Ca₂RhZn₃ (R3̄m, No. 166), V_{Ca}⁰ center, 24-atom supercell, referenced to the pure elements
functional: PET-OMat-S (machine-learned potential)
ΔE_f: 1.11 eV

Si₁₁C (Pmm2, No. 25), V_{Si}⁰ center (site 3 of 7), Si-rich limit, 48-atom supercell
functional: hybrid DFT (HSE06)
remark: doubtful: it includes the strain energy of another functional's geometry
ΔE_f: 3.44 eV